Simulation summary

LaZn$_3$As$_3$ in Pnma was studied in AMSET without the carriers' screening of phonons (r²SCAN's bands fitted to HSE06's, with spin-orbit coupling), where its electron mobility at 600 K (AMSET) equals 61 cm²/(V s), its maximum n-type power factor at 600 K (AMSET) equals 12.3 μW/(cm K²), its AMSET-predicted Seebeck coefficient α at 600 K for 10¹⁹ cm⁻³ electron doping equals -291 uV/K, its peak n-type ZT at 600 K with an assumed lattice thermal conductivity equals 0.52, its AMSET-calculated n-type mobility at 600 K along the axis with the second-highest mobility equals 73 cm²/(V s) and its polar optical phonon scattering rate of electrons in the pure crystal at 600 K equals 88.9 per ps.
SrTa$_2$Sb$_2$O$_9$(103) in I4/mmm was studied in r2SCAN meta-GGA (remark: perhaps lowered by a distortion), where its surface formation energy equals 0.69 J/m^2.